DFT results

r2SCAN ΔSCF on r2SCAN+rVV10 geometries run on pristine tungsten (110) substrate, surface W atom (bonded to 10 W, and to 2 C and Mo of the adsorbate; 0.1 Å above the adsorbate-free surface's top heavy atom) beside intact adsorbed Mo(C6H6)2, coverage = 0.88/nm2 (remark: its lab check passed, but had no case like this; partly dissociated, with a bond stretched by over 18%) finished: W 4f7/2 BE (vs. EF, one-point calibration to experiment) = 31.36 eV, W 4f7/2 binding energy shift relative to the substrate peak = -0.03 eV, initial-state component of the W 4f7/2 binding energy shift with respect to the substrate line = 0.08 eV, relaxation contribution to the W 4f7/2 chemical shift with respect to the substrate peak = -0.11 eV
r2SCAN on HSE06 geometries run on zinc-blende Si0.5Ge0.5, nickel dopant on a silicon site (NiSi), an ordered alloy, charge -1, spin 1/2, about Cs symmetry, nucleus: Ge with 1 Ni at 2.29 Å and 3 Si at 2.35 to 2.43 Å, 2.29 Å from the atom with the most spin (remark: not the lowest state that a search found; not HSE06's ground state) finished: Voronoi atomic spin population ρ = -0.025 electrons
ωB97X-D3(BJ) run on gas-phase ligand exchange Ti(CH3)2Cp2 + BH3 → TiH(CH3)Cp2 + BH2CH3 finished: S(TS) − S(separated reactants) at 298 K and 1 bar on the singlet spin surface = -155.4 J/(mol K), ΔZPVE from the separated reactants to the singlet TS = 13.3 kJ/mol
rev-vdW-DF2 run on the reaction SiHI3* → SiI3* + H* on Si-terminated ZrSi2(021) (axes c < a < b) (remark: not checked against measurements) finished: ΔE_rxn (species adsorbed separately) = -1.30 eV